Calculated properties

1. Zr2Ti2Fe2As3 in Amm2: HSE06 (remark: doubtful: the cell and its end members may not have kept one structure) ΔH_mix relative to Ti4Fe2As3 (Amm2) and Zr4Fe2As3 (Amm2) 259.4 meV atom⁻¹